Computed values

* Co3Pt7 (space group C2/m): r2SCAN elastic constant (C11) 368 GPa, elastic constant (C12) 207 GPa, elastic constant (C13) 148 GPa, elastic constant (C22) 332 GPa, elastic constant (C23) 192 GPa, elastic constant (C33) 375 GPa
* Na2TlVBr6 (space group P1): r2SCAN+U+rVV10 hole mass (at 20° from [10−1]) 2.2 m_e, hole mass (at 16° from the normal to the ac plane) 4.2 m_e, hole mass (at 21° from [101]) 8.4 m_e
* BaPtAs (space group P213): r2SCAN+rVV10 mean Bader charge (Ba) 1.29 e, mean Bader charge (Pt) -0.88 e, mean Bader charge (As) -0.41 e
* CrGeVO6 (space group P42nm): r2SCAN+U calculated least direct gap 0.96 eV
* BaMg2Al (space group Cmcm): r2SCAN mean Bader basin volume (Ba) 33.1 Å³, mean Bader basin volume (Mg) 17.9 Å³, mean Bader basin volume (Al) 53.5 Å³
* FeCuAl2 (space group Fm-3m): r2SCAN plasma frequency 4.73 eV, rms Fermi velocity 5.77 ×10⁵ m/s, resistivity times mean free path 13.2 ×10⁻¹⁶ Ω m²
* C20H20Cl2N2O4 (space group P-1): r2SCAN+rVV10 mean Bader basin volume (C) 9.5 Å³, mean Bader basin volume (H) 5.7 Å³, mean Bader basin volume (O) 16.6 Å³, mean Bader basin volume (N) 13.3 Å³, mean Bader basin volume (Cl) 28.2 Å³
* K2LiGaAs2 (space group Cmce): r2SCAN energy above hull 0.0 meV/atom, cohesive energy 2.70 eV/atom, density 3.41 g/cm³